First-principles data

MnAuSe2 (Ibam, No. 72) / r²SCAN+rVV10 / Mn 3d orbital occupancy per atom: 5.4 / occupied Mn 3d band centre relative to EF: -2.85 eV / Au 5d orbital occupancy per atom: 9.6 / occupied Au 5d band centre relative to EF: -3.83 eV / Se 4p orbital occupancy per atom: 4.5 / occupied Se 4p band centre relative to EF: -2.96 eV
AgGaAl2 (R-3m, No. 166) / r2SCAN / Ag 4d orbital occupancy per atom: 9.7 / occupied Ag 4d band centre relative to EF: -5.90 eV / Ga 4s orbital occupancy per atom: 1.1 / occupied Ga 4s band centre relative to EF: -5.97 eV / Ga 4p orbital occupancy per atom: 2.0 / occupied Ga 4p band centre relative to EF: -4.53 eV
La2NF2 (P-3m1, No. 164) / r²SCAN+rVV10 / La 5d orbital occupancy per atom: 1.4 / occupied La 5d band centre relative to EF: -3.42 eV / La 4f orbital occupancy per atom: 0.2 / occupied La 4f band centre relative to EF: -3.58 eV / N 2p orbital occupancy per atom: 4.0 / occupied N 2p band centre relative to EF: -3.26 eV
Nb2GeB (P63/mmc, No. 194) / r2SCAN / B 2p orbital occupancy per atom: 2.4 / occupied B 2p band centre relative to EF: -2.94 eV
Ca5LaPt6 (Cmmm, No. 65) / r2SCAN / La 5d orbital occupancy per atom: 2.3 / occupied La 5d band centre relative to EF: -3.23 eV / La 4f orbital occupancy per atom: 0.2 / occupied La 4f band centre relative to EF: -2.52 eV / Pt 5d orbital occupancy per atom: 9.4 / occupied Pt 5d band centre relative to EF: -2.79 eV
BaAu2Bi2 (I4/mmm, No. 139) / r²SCAN+rVV10 / Bi 6p orbital occupancy per atom: 3.5 / occupied Bi 6p band centre relative to EF: -2.99 eV
Rb2NiAuBr6 (I4/mmm, No. 139) / r²SCAN+U+rVV10 / Rb 4p orbital occupancy per atom: 6.0 / band center ε_4p − E_VBM of occupied Rb states: -10.08 eV / Ni 3d orbital occupancy per atom: 8.4 / band center ε_3d − E_VBM of occupied Ni states: -3.91 eV / Au 5d orbital occupancy per atom: 9.5 / band center ε_5d − E_VBM of occupied Au states: -3.52 eV
C20H12Cl2N2Pd (P-1) / r²SCAN+rVV10 / C 2p orbital occupancy per atom: 2.8 / band center ε_2p − E_VBM of occupied C states: -5.08 eV / Cl 3p orbital occupancy per atom: 5.6 / band center ε_3p − E_VBM of occupied Cl states: -1.74 eV
MgSi (Pnma, No. 62) / r2SCAN / Si 3p orbital occupancy per atom: 3.7 / occupied Si 3p band centre relative to EF: -3.74 eV
Cs2Ac2PaS6 (C2/m) / r²SCAN+rVV10 / Cs 5p orbital occupancy per atom: 6.0 / band center ε_5p − E_VBM of occupied Cs states: -9.67 eV / Ac 6d orbital occupancy per atom: 1.7 / Ac 5f orbital occupancy per atom: 0.4 / band center ε_5f − E_VBM of occupied Ac states: -3.05 eV / Pa 6d orbital occupancy per atom: 2.3
NASICON-type silver titanium phosphate / r2SCAN / Ag 4d orbital occupancy per atom: 9.9 / band center ε_4d − E_VBM of occupied Ag states: -0.95 eV / Ti 3d orbital occupancy per atom: 1.9 / band center ε_3d − E_VBM of occupied Ti states: -4.80 eV / P 3p orbital occupancy per atom: 1.0 / band center ε_3p − E_VBM of occupied P states: -6.02 eV
ordered Sr0.25Ca0.75Zn2 (R3m, No. 160) / r2SCAN / Zn 3d orbital occupancy per atom: 10 / occupied Zn 3d band centre relative to EF: -7.27 eV
PdPtSb4 (P21/c, No. 14) / r2SCAN / Sb 5p orbital occupancy per atom: 3.3 / occupied Sb 5p band centre relative to EF: -3.21 eV
CrPSe2S2 (C2/m, No. 12) / r²SCAN+rVV10 / Cr 3d orbital occupancy per atom: 4.7 / band center ε_3d − E_VBM of occupied Cr states: -1.92 eV / P 3p orbital occupancy per atom: 2.9 / Se 4p orbital occupancy per atom: 4.4 / band center ε_4p − E_VBM of occupied Se states: -2.83 eV / S 3p orbital occupancy per atom: 4.5
ScPd4Au4 (I4/mmm, No. 139) / r2SCAN / Sc 3d orbital occupancy per atom: 1.8 / occupied Sc 3d band centre relative to EF: -3.17 eV / Pd 4d orbital occupancy per atom: 9.4 / occupied Pd 4d band centre relative to EF: -2.37 eV / Au 5d orbital occupancy per atom: 9.7 / occupied Au 5d band centre relative to EF: -4.58 eV
Hf3CoIn (P21/m, No. 11) / r2SCAN / Hf 5d orbital occupancy per atom: 3.0 / occupied Hf 5d band centre relative to EF: -2.02 eV / Co 3d orbital occupancy per atom: 7.9 / occupied Co 3d band centre relative to EF: -2.19 eV / In 5s orbital occupancy per atom: 1.2 / occupied In 5s band centre relative to EF: -5.92 eV